MoPt3 in #123; r2SCAN meta-GGA; elastic-constant Debye temperature T_D 326.8 K